| Formula | Space group | Case | Functional | Remark | Result |
|---|---|---|---|---|---|
| AlCuTi<sub>4</sub> | #123 | neutral Ti vacancy (next to 4 Al and 8 Ti), 24 atoms/cell | PBEsol | - | DOS within ~0.4 eV of E<sub>F</sub> 0.997 states/eV per atom |
| Pd<sub>2</sub>V<sub>3</sub> | #139 | - | r²SCAN+SOC | - | DOS within ~0.4 eV of E<sub>F</sub> 0.862 states/eV per atom |
| SrBiAs | Cmcm | - | r²SCAN+rVV10 | doubtful | DOS within ~0.4 eV of E<sub>F</sub> 0.329 states/eV per atom |
| CN<sub>4</sub>V<sub>2</sub>W<sub>3</sub> | #156 | neutral W vacancy (site 3 of 3), 40 atoms/cell | BEEF-vdW | - | DOS within ~0.4 eV of E<sub>F</sub> 0.226 states/eV per atom |
| Co<sub>7</sub>Ge<sub>3</sub>Si | #156 | - | PBEsol | - | DOS within ~0.4 eV of E<sub>F</sub> 1.175 states/eV per atom; spin polarisation in the vicinity of the Fermi level -22.79 %; maximum local spin moment 0.955 μ_B |
| Al<sub>4</sub>Au<sub>8</sub>Ca | #12 | - | MS1 | - | DOS within ~0.4 eV of E<sub>F</sub> 0.302 states/eV per atom |
| LuScMn2Fe2C4 | C2 | - | HSE06 | - | DOS within ~0.4 eV of E<sub>F</sub> 0.176 states/eV per atom; ΔH<sub>mix</sub> relative to LuScMn<sub>4</sub>C<sub>4</sub> (F222) and LuScFe<sub>4</sub>C<sub>4</sub> (F222) -30.12 meV/atom |
| Ga<sub>3</sub>In<sub>3</sub>P<sub>4</sub>Sb<sub>2</sub> | #1 | neutral Ga vacancy (next to 1 In, 1 P and 2 Sb), 36 atoms/cell | PBEsol | - | DOS within ~0.4 eV of E<sub>F</sub> 0.248 states/eV per atom |
| TaNbMo5P7 | P3m1 | Cl substituting for P (site 2 of 7), 1 in 21 | mBEEF | - | DOS within ~0.4 eV of E<sub>F</sub> 0.447 states/eV per atom |
| Co6NiCu3 | P3m1 | Pd substituting for Cu (site 1 of 3), 11.1% Pd | r2SCAN | - | DOS within ~0.4 eV of E<sub>F</sub> 0.722 states/eV per atom; spin polarisation in the vicinity of the Fermi level -62.08 %; total spin moment per cell 35.01 μ_B; maximum local spin moment 1.960 μ_B |
| Co2ZrSi2 | I4/mmm | Cd substituting for Si, 1 in 10 | PBEsol | - | DOS within ~0.4 eV of E<sub>F</sub> 0.612 states/eV per atom |
| spinel Co<sub>2</sub>LiO<sub>4</sub> | - | neutral O vacancy, 28 atoms/cell | PBEsol | - | DOS within ~0.4 eV of E<sub>F</sub> 0.833 states/eV per atom; spin polarisation in the vicinity of the Fermi level -51.62 %; total spin moment per cell 3.973 μ_B; maximum local spin moment 0.480 μ_B |
| 1T-S<sub>2</sub>Ta | - | I incorporated on the S sublattice, 25% I doping | LDA (VWN) | - | DOS within ~0.4 eV of E<sub>F</sub> 0.544 states/eV per atom |
| Fe<sub>4</sub>ScTa | #216 | Nb incorporated on the Ta sublattice, site fraction 1/4 | r2SCAN | - | DOS within ~0.4 eV of E<sub>F</sub> 0.558 states/eV per atom; spin polarisation in the vicinity of the Fermi level 6.29 %; total spin moment per cell 28.9 μ_B; maximum local spin moment 2.450 μ_B |
| Nb3Te4 | P63/m | Bi substituting for Nb, 1 in 12 | r2SCAN | - | DOS within ~0.4 eV of E<sub>F</sub> 0.424 states/eV per atom |
| Pt2Ni2GeSi | P4mm | Co substituting for Ni, 1 in 8 | PBEsol | - | DOS within ~0.4 eV of E<sub>F</sub> 0.233 states/eV per atom |